hybrid DFT (HSE06) run on Cu₃NiCo₂ (space group P3m1, #156) finished: calculated electronic band gap = 0.00 eV